{"formula": "CaF2 (calcium fluoride)", "sg": "Pnnm, orthorhombic", "lab value": "CaF2 (fluorite, Fm-3m): transverse speed of sound = 3.62 km/s (isotropic polycrystal average), Debye temperature = 474 K (calorimetric)", "xc": "DFT (PBEsol)", "isotropic aggregate VS [km/s]": 2.934, "θD^el [K]": 392.1}
{"formula": "CaPb2Te3 (calcium lead telluride)", "sg": "Immm, orthorhombic", "xc": "DFT (PBEsol)", "isotropic aggregate VS [km/s]": 1.860, "θD^el [K]": 192.2}
{"formula": "MnCo2Al4 intermetallic", "sg": "R-3m, rhombohedral", "xc": "DFT (PBEsol)", "remark": "not the ground state", "isotropic aggregate VS [km/s]": 4.089, "θD^el [K]": 574.7}
{"formula": "CrB-type YGe", "sg": "Cmcm", "xc": "DFT (PBEsol)", "isotropic aggregate VS [km/s]": 3.114, "θD^el [K]": 366.2}
{"formula": "SrLaPd6Au4 intermetallic", "sg": "Immm, orthorhombic", "xc": "MACE-MPA-0 (machine-learned potential)", "isotropic aggregate VS [km/s]": 1.933, "θD^el [K]": 237.0}
{"formula": "ordered CaAuAs0.75P0.25", "sg": "Fmm2, orthorhombic", "xc": "PET-OMAD-S (machine-learned potential)", "isotropic aggregate VS [km/s]": 1.979, "θD^el [K]": 236.1}
{"formula": "LuScB2O6", "sg": "R-3", "xc": "DFT (PBEsol)", "isotropic aggregate VS [km/s]": 3.707, "θD^el [K]": 561.8}
{"formula": "ordered Cs0.5Rb0.5Na0.25Li0.75S", "sg": "Fmm2, orthorhombic", "xc": "DFT (PBEsol)", "isotropic aggregate VS [km/s]": 2.014, "θD^el [K]": 227.4}